First-principles data

c-indium oxide, Si_In-Si_In pair, charge +2, on the In site with 6 O at 2.13 to 2.23 Å, atom: Si with 4 O at 1.65 to 1.69 Å, part of the defect by DFT-r2SCAN -> Bader charge of Si (ground state) 3.17 e
CH₃-terminated amorphous SiO₂ (4.1 Si-CH₃ nm⁻²), surface Si atom (bonded to 3 O, and to C of the adsorbate; 1.9 Å below the adsorbate-free surface's top heavy atom) beside reacted 3-hexyne (turned into C7H13 (with CH3 from the slab, on Si)), surface concentration Γ = 0.69 nm⁻² by r²SCAN on r²SCAN+rVV10 geometries (remark: one small patch, and a learned potential made the glass; other products may be lower) -> Bader charge of Si (ground state) 3.12 e, Bader charge of Si (with the core hole, counting its charge) 2.94 e
clean RuAl(110), Si atom (bonded to 2 N and 2 C) of intact adsorbed SiMe2(NMe2)2, surface concentration Γ = 1.00 nm⁻² by r²SCAN on r²SCAN+rVV10 geometries (remark: the hole is probably overscreened in this small cell) -> Bader charge of Si (with the core hole, counting its charge) 2.23 e, adsorbate's gain of Bader electrons with the core hole (which overstates the charge transfer) 0.49
Si(100)-p(2×2) (clean, buckled dimers), surface Si atom (bonded to 3 Si, and to Cl of the adsorbate; 0.3 Å below the adsorbate-free surface's top heavy atom; one of 2 alike) beside reacted SOCl2 (split into OS (on Si) and 2 × Cl (on Si)), surface concentration Γ = 0.85 nm⁻² by r²SCAN on r²SCAN+rVV10 geometries (remark: other products may be lower) -> Bader charge of Si (ground state) 0.63 e, Bader charge of Si (with the core hole, counting its charge) -0.51 e, range of the initial-state Si 2p3/2 shifts over the like atoms (highest less lowest) 0.12 eV
ZrSiO4 [I41/amd], interstitial H, charge +1, atom: Si with 4 O at 1.60 to 1.71 Å, 2.2 Å from the defect by DFT-r2SCAN -> Bader charge of Si (ground state) 3.18 e, change in the Bader charge of Si (from the perfect crystal) -0.01 e
beta-silicon nitride, point defect S_N, charge +1, on the N site with 3 Si at 1.73 Å, atom: Si with 3 N at 1.69 to 1.70 Å and 1 S at 2.10 Å, 2.1 Å from the defect by DFT-r2SCAN -> Bader charge of Si (ground state) 3.03 e, change in the Bader charge of Si (from the perfect crystal) -0.05 e
GaN (gallium nitride) [F4̄3m], Si_Ga at the ISF on the (111) plane, charge state +1 by DFT-r2SCAN -> Bader charge of Si (on the site nearest the fault plane) 3.14 e, distance from Si to its nearest atom (on the site nearest the fault plane) 1.783 Å, Bader charge of Si (far from the fault) 3.13 e, distance from Si to its nearest atom (far from the fault) 1.782 Å
4H-silicon carbide, point defect Taᵢ, 4H polytype, charge +3, atom: Si with 3 C at 1.76 to 1.92 Å, 1 Ta at 2.27 Å and 1 Si at 2.62 Å, 2.3 Å from the defect by DFT-r2SCAN -> Bader charge of Si (ground state) 2.34 e, change in the Bader charge of Si (from the perfect crystal) -0.39 e
pristine (001) facet of C54-type TiSi₂, Si atom (bonded to 2 H and 2 Cl, and to Ti and 2 Si of the surface) of intact adsorbed SiH2Cl2, surface concentration Γ = 0.64 nm⁻² by r²SCAN on r²SCAN+rVV10 geometries (remark: the thin slab distorts; the surface is metastable, as it has a lower form; at best metastable, as a reacted form is lower) -> Bader charge of Si (ground state) 1.90 e, Bader charge of Si (with the core hole, counting its charge) 0.93 e, adsorbate's gain of Bader electrons with the core hole (which overstates the charge transfer) 1.05
Ti2CN [I41/amd], Si migration by the interstitial mechanism, an ordered alloy by DFT-r2SCAN -> Bader charge of Si (at the transition state) 2.53 e, magnetic moment of Si (at the transition state) 0.0 μB, relaxation volume (at the transition state) 19.3 Å³, shortest Si-N distance (at the transition state) 1.69 Å, shortest Si-C distance (at the transition state) 1.77 Å, shortest Si-Ti distance (at the transition state) 2.10 Å
Si2N2O [Cmc21], Al on Si's site next to a vacancy of O, charge +1, atom: Si with 3 N at 1.65 Å, 2.2 Å from the defect by DFT-r2SCAN (remark: the vacancy's electrons may be shared out unevenly) -> Bader charge of Si (ground state) 2.94 e, change in the Bader charge of Si (from the perfect crystal) -0.19 e
bare (0001)-oriented cobalt surface, Si atom (bonded to 3 C and Cl) of intact adsorbed SiMe3Cl, surface concentration Γ = 1.19 nm⁻² by r²SCAN on r²SCAN+rVV10 geometries (remark: at best metastable, as a reacted form is lower) -> Bader charge of Si (ground state) 2.79 e
TiN(111), with a full layer of O in the places of the next N, and H on one O in three, Si atom (in C3H9Si; bonded to 3 C, and to O of the surface) of the adsorbed product of the step O-H* + SiMe3(NMe2) → O-SiMe3* + HNMe2, coverage 1.08 per nm² by r²SCAN on r²SCAN+rVV10 geometries (remark: an idealized termination; the product may have lower forms; the hole is probably overscreened in this small cell) -> Bader charge of Si (with the core hole, counting its charge) 2.20 e, adsorbate's gain of Bader electrons with the core hole (which overstates the charge transfer) 0.40
bare NiSi(010), in the setting Pnma, whose b is the shortest axis, surface Si atom (bonded to 4 Ni and Si, and to Mo of the adsorbate; level with the adsorbate-free surface's top heavy atom) beside intact adsorbed MoCl5, coverage 0.89 per nm² by r²SCAN on r²SCAN+rVV10 geometries (remark: the thin slab distorts; the surface is metastable, as it has a lower form; partly dissociated, with a bond stretched by over 18%; at best metastable, as a reacted form is lower) -> Bader charge of Si (ground state) 0.38 e, Bader charge of Si (with the core hole, counting its charge) -0.44 e
clean α-Al₂O₃(0001) surface, Si atom (in SiH; bonded to H, and to 3 O of the surface) of reacted SiH2I2 (split into SiH (on O), H (on Al) and 2 × I (on Al)), surface concentration Γ = 0.73 nm⁻² by r²SCAN on r²SCAN+rVV10 geometries (remark: other products may be lower) -> Bader charge of Si (ground state) 3.06 e, Bader charge of Si (with the core hole, counting its charge) 2.90 e, adsorbate's gain of Bader electrons with the core hole (which overstates the charge transfer) 0.52
HfSiO₄ (hafnium silicate) [I4₁/amd], point defect Hᵢ, charge state +1 by DFT-r2SCAN -> Bader charge of Si (one atom 2.5 Å from the defect's centre) 3.18 e, Bader charge of Hf (one atom 2.5 Å from the defect's centre) 2.72 e, Bader charge of O (mean over 2 atoms 2.9 Å from the defect's centre) -1.49 e, Bader charge of Hf (mean over 2 atoms 2.9 Å from the defect's centre) 2.73 e, Bader charge of O (one atom 3.3 Å from the defect's centre) -1.48 e, Bader charge of Si (one atom 3.3 Å from the defect's centre) 3.19 e